r²SCAN+U predicts that MnZrF6 (P42/m) has a volumetric mass density of 4.57 g/cm^3 and an energy relative to competing phases of 9 meV per atom. In experiments on MnZrF6 (cubic, ordered ReO3 type, Fm-3m), the density is 3.177 g/cm³ (X-ray density).